{"compound": "amorphous InGaZnO4 capped with amorphous HfO2", "system": "O vacancy with added H (charge +3; 2.7 Å into the amorphous HfO2 from the interface; nearest its centre are H at 0.0 Å, O at 1.0 Å and O at 1.5 Å) in a stack", "method": "PBEsol on HSE06 geometries", "remark": "atoms' shifts narrowly missed their lab check; one small model of the interface; includes a wider rearrangement of the stack; atoms move off their sites; the passivant doesn't stay bonded at the defect", "O 1s ΔBE due to the defect (initial state, single atom, r = 1.0 Å from the defect centre) [eV]": 0.85, "O 1s ΔBE due to the defect (initial state, single atom, r = 1.5 Å from the defect centre) [eV]": 0.28, "O 1s ΔBE due to the defect (initial state, single atom, r = 2.6 Å from the defect centre) [eV]": 0.37, "Hf 4f ΔBE due to the defect (initial state, single atom, r = 2.6 Å from the defect centre) [eV]": -0.33, "defect-induced initial-state O 1s binding-energy shift for one atom 2.7 Å from the defect center (lower-valued of 2 site types at that distance) [eV]": 0.11, "initial-state contribution to the defect-induced O 1s binding-energy shift ΔE_B of an individual atom 2.7 Å from the defect center (algebraically higher of 2 distinct shifts at that distance) [eV]": 0.46}
{"compound": "Ni(iPr-amd)2 adsorbed on Ni/Si-terminated NiSi(111) precovered with 3.9 CH3 per nm²", "system": "1.54 nm² cell, iPr-amd: N,N'-diisopropylacetamidinate", "method": "RPBE//rev-vdW-DF2", "remark": "the same calculation in rev-vdW-DF2 missed its lab check on clean surfaces; an adsorbed state may be short-lived; it binds differently on the clean surface", "change in adsorbate binding energy from the clean surface (positive = weakened, negative = strengthened) [eV]": 0.85}
{"compound": "rutile GeO2", "space_group": "P42/mnm", "system": "Pt on Ge's site, charge 0, atom: O with 2 Ge at 1.86 to 1.89 Å and 1 Pt at 1.98 Å, 2.0 Å from the defect", "method": "r²SCAN ΔSCF", "remark": "such values missed their lab check", "O 1s BE shift vs. pristine crystal [eV]": -0.01, "initial-state contribution to the O 1s core-level shift relative to the perfect crystal [eV]": 0.22, "final-state relaxation contribution to the O 1s BE shift from the perfect-lattice value [eV]": -0.23}
{"compound": "molybdenum (Mo)", "space_group": "No. 229", "system": "periodically ordered alloy containing 1 Ru_Mo per 16 Mo lattice sites, Mo15Ru cell in Pm-3m, no net charge, uniaxial-stress tension in [100], other stress components zero", "method": "RPBE", "true stress at 12.5% elongation [GPa]": 23.6, "true stress at 13.8% elongation [GPa]": 22.8, "true stress at 15% elongation [GPa]": 21.2}
{"compound": "an extra Sn atom in amorphous Zr2Al2O7", "system": "charge +2, mean over cells", "method": "r2SCAN", "remark": "a learned potential made the glass", "Sn Bader charge, initial configuration of migration [e]": 1.46, "total magnetisation at the starting point of the migration path [μB]": 0.0, "nearest-neighbor distance of Sn in the initial state of migration [Å]": 2.09, "strain energy of the glass in the initial state of migration [eV]": 4.18}
{"compound": "Ga vacancy with added 3 H near the interface of amorphous Al2O3 on amorphous InGaZnO4", "system": "z = 2.2 Å into amorphous InGaZnO4, with z = 0 at interface 1", "method": "HSE06", "remark": "one site in one model", "net magnetic moment (spin only) in charge state +4 [μB]": 2, "Hirshfeld spin population of the most spin-polarized atom, O, charge state +4 [μB]": 1.01}
{"compound": "Cl_O defect in a-In-Zn-O (In/Zn = 1/3)", "system": "charge +1, as a chloride ion, with Cl bonded to Zn at 2.35 Å, Zn at 2.44 Å, Zn at 2.54 Å, In at 2.81 Å", "method": "r2SCAN", "remark": "a learned potential made the glass", "harmonic wavenumber of the highest localised defect vibration (host immobilised) [cm⁻¹]": 254, "net charge on that Cl (Bader partitioning) [e]": -0.66}
{"compound": "bulk CaF2", "space_group": "Fm-3m", "system": "etch reaction CaF2(s) + pyridine(g) → CaF2(py)(g) (py = pyridine)", "method": "RPBE//r²SCAN+rVV10", "remark": "only r2SCAN+rVV10 has a lab check's verdict", "overall reaction energy per atom removed [eV]": 2.32}
{"compound": "gaseous GeHF", "system": "name: fluorogermylene", "method": "binary-encounter-Bethe (BEB) theory on G0W0 levels//ωB97X-D3(BJ)", "remark": "not checked against measurements", "σ_ion (total, electron impact, 10 eV) [Å²]": 0.00221, "σ_ion (total, electron impact, 12 eV) [Å²]": 0.338, "σ_ion (total, electron impact, 15 eV) [Å²]": 0.849, "σ_ion (total, electron impact, 20 eV) [Å²]": 1.96, "σ_ion (total, electron impact, 30 eV) [Å²]": 3.50, "σ_ion (total, electron impact, 50 eV) [Å²]": 4.70}
{"compound": "P21/c monoclinic phase of Hf0.25Zr0.75O2 with Ba dopants at 3.12% of cation sites and charge-neutralizing O vacancies at 1.56% of sites", "system": "cell and ions relaxed to zero stress, single Zr24Hf7BaO63 SQS cell", "method": "r²SCAN+rVV10", "direction-averaged clamped-strain static permittivity": 19.5, "smallest principal static relative permittivity, strain-clamped": 16.1, "intermediate principal static dielectric constant at constant strain": 20.8, "highest principal component of the static clamped-strain permittivity": 21.7}
{"compound": "α-aluminium oxide", "space_group": "No. 167", "system": "complex formed by a gallium-on-aluminum substitution and a chlorine-on-oxygen substitution (Ga(Al)–Cl(O)), charge 0, spin 1/2, about C1 symmetry, nucleus: Cl with 3 Al at 2.13 to 2.23 Å and 1 Ga at 2.43 Å, part of the defect, 2.43 Å from the atom with the most spin", "method": "PBEsol on HSE06 geometries", "remark": "this charge is never the stable one", "Voronoi spin population of the atom [electrons]": 0.047}
{"compound": "the reaction Ta((CH3)3CN)(N(CH3)2)(NH3)* → Ta((CH3)3CN)(N(CH3)2)(NH2)* + H* on N-terminated ε-TaN(10-11)", "method": "r²SCAN+rVV10//rev-vdW-DF2", "remark": "this method puts whole depositions too far uphill", "ΔE of reaction with adsorbates at infinite separation [eV]": -1.50}